Q: What does r²SCAN give for SrPdIn (Pbcm)?
A: The bare plasma frequency ωpl is 3.45 eV, the Fermi velocity vF (rms) is 5.23 ×10⁵ m/s, the ρλ is 24.4 ×10⁻¹⁶ Ω m², the minimum plasma energy ħω_p is 1.59 eV, the ωp,max is 4.44 eV and the resistivity–mean free path product along the best axis is 16.2 ×10⁻¹⁶ Ω m².

Q: What does r²SCAN give for Sc3Ni2Rh (P4/mmm, tetragonal)?
A: The bare plasma frequency ωpl is 5.31 eV, the Fermi velocity vF (rms) is 5.73 ×10⁵ m/s, the ρλ is 10.4 ×10⁻¹⁶ Ω m², the minimum plasma energy ħω_p is 4.80 eV, the ωp,max is 6.20 eV and the resistivity–mean free path product along the best axis is 8.27 ×10⁻¹⁶ Ω m².

Task: estimate the r²SCAN result for MgZn6Ga (Pmm2, orthorhombic).
Answer: bare plasma frequency ωpl 7.51 eV, Fermi velocity vF (rms) 11.8 ×10⁵ m/s, ρλ 10.9 ×10⁻¹⁶ Ω m², minimum plasma energy ħω_p 6.70 eV, ωp,max 8.22 eV and resistivity–mean free path product along the best axis 9.40 ×10⁻¹⁶ Ω m²

Q: What does r²SCAN give for TaMnCo (Imma, orthorhombic)?
A: The bare plasma frequency ωpl is 2.98 eV, the Fermi velocity vF (rms) is 2.64 ×10⁵ m/s, the ρλ is 15.7 ×10⁻¹⁶ Ω m², the minimum plasma energy ħω_p is 2.81 eV, the ωp,max is 3.14 eV and the resistivity–mean free path product along the best axis is 14.2 ×10⁻¹⁶ Ω m².